CdHgSSe in R3m, No. 160, Bi substituting for Cd (Bi_Cd), 1 in 7; AM05 (remark: doubtful: it includes the strain energy of another functional's geometry); substitution energy 1.60 eV
W2Se3Te in P3m1, No. 156, neutral Se vacancy (V_Se) (site 3 of 3), 24-atom cell; PBE0@PBE; calculated largest eigenvalue gap in the neighborhood of the Fermi level 1.615 eV; calculated E_LUMO − E_HOMO 1.615 eV
WMoTeSe3 in Cm, No. 8; PBEsol; calculated largest eigenvalue gap in the neighborhood of the Fermi level 0.774 eV; calculated E_LUMO − E_HOMO 0.774 eV
SiO2, (100) film, about 13 Å thick; HSE06@PBE; ionization potential (IP) 9.94 eV
CdZnSe2 in P3m1; PET-OMat-S (machine-learned potential); atomic volume 26.7 Å³ per atom
In4AlGaAs6 in Cm, No. 8, neutral As vacancy (V_As) (site 3 of 4), 36-atom cell; r2SCAN; calculated largest eigenvalue gap in the neighborhood of the Fermi level 0.513 eV; calculated E_LUMO − E_HOMO 0.000 eV
Ti3W in Fm-3m, No. 225; PBE (remark: doubtful: it includes the strain energy of another functional's geometry); enthalpy of mixing ΔH_mix with respect to pure Im-3m tungsten and Im-3m titanium -23.86 meV/atom
Pd3Pt3Si2Ge in Pm, No. 6; PET-OMat-S (machine-learned potential); compression modulus 182 GPa